FrRbAg2TeSe [C2/m] by r2SCAN meta-GGA -> mean distance from Te to its 3 nearest neighbours 2.785 Å, mean distance from Se to its 3 nearest neighbours 2.655 Å
K2Na2Cu4TeSe3 [Cm] by HSE06 hybrid DFT -> mean distance from Te to its 3 nearest neighbours 2.527 Å, mean distance from Se to its 3 nearest neighbours 2.428 Å
InSb3STe2Se3 [Cm] by r²SCAN+D3(BJ) -> mean distance from Te to its 3 nearest neighbours 2.935 Å, mean distance from Se to its 3 nearest neighbours 2.807 Å
In2Ga4Te3SSe2 [Cm] by r²SCAN+D3(BJ) -> mean distance from Te to its 3 nearest neighbours 2.705 Å, mean distance from S to its 3 nearest neighbours 2.468 Å
K2CdThTeS3 [Pm] by r2SCAN meta-GGA -> mean distance from Te to its 3 nearest neighbours 3.012 Å, mean distance from S to its 3 nearest neighbours 2.828 Å
AgInGeTe3S [P1] by DFT (PBEsol) -> mean distance from Te to its 3 nearest neighbours 2.717 Å
BiSb3S4TeSe [Cm] by r²SCAN+D3(BJ) -> mean distance from Te to its 3 nearest neighbours 2.950 Å, mean distance from Se to its 3 nearest neighbours 2.777 Å